{"compound": "tetragonal Hf₅Co₄Zn", "space_group": "#123", "system": "(110) slab, 4.4 Å thick", "method": "PBEsol", "net magnetic moment [μB/atom]": 0.00}
{"compound": "delta′-NbN", "space_group": "P63/mmc", "method": "optB88-vdW", "density of states within about 0.4 eV of the Fermi level [states/eV per atom]": 0.210}